First-principles data

| Formula | Symmetry | Case | measured | Functional | Result |
|---|---|---|---|---|---|
| hexagonal zinc sulphide | - | +1.6% uniaxial strain along [0001] | unstrained ZnS (2H, P63mc): band gap = 3.91 eV (2 K, gap at Gamma) | HSE06@PBE | theoretical Eg^dir 3.370 eV |
| HfPd2 | I4/mmm | - | - | LDA | electronic density of states near the Fermi level (within about 0.2 eV) 0.601 states/eV per atom; average electron speed at the Fermi level 4.418 10⁵ m/s |
| tetragonal BeCd2Se3 | I-4m2 | - | - | mBJ | theoretical Eg^dir 2.320 eV |
| rhombohedral Hg2STe | R3m | - | - | PBEsol | electronic density of states near the Fermi level (within about 0.2 eV) 0.080 states/eV per atom; G_VRH 13.24 GPa; VRH-averaged elastic modulus E 36.37 GPa; single-crystal elastic constant C11 69.67 GPa; single-crystal elastic constant C12 36.75 GPa; single-crystal elastic constant C13 34.87 GPa |
| cubic strontium chloride | - | - | thermal conductivity = 2.11 W/(m K) (ceramic, 300 K, hot-pressed, impure, corrected for 3 vol% TiO2 opacifier) | PBEsol | lowest zone-centre optic mode frequency (negative when imaginary) 141.6 cm^-1; directionally averaged lattice thermal conductivity κL at 300 K 2.800 W/(m K); isotropic average of the lattice thermal conductivity tensor at 300 K in the absence of isotopic disorder 2.822 W/(m K) |
| RuRhAl2 | P4/mmm | - | - | PBE | theoretical bandgap 0.00 eV |
| bcc sodium | - | at 4 GPa | Na (bcc, Im-3m) at ambient pressure: resistivity = 4.7 μΩ cm (293 K) | PBEsol | intrinsic resistivity at 300 K 1.4 uOhm cm |
| Ca2N | R-3m | at 1 GPa | - | WC | electronic density of states near the Fermi level (within about 0.2 eV) 0.304 states/eV per atom; average electron speed at the Fermi level 4.515 10⁵ m/s |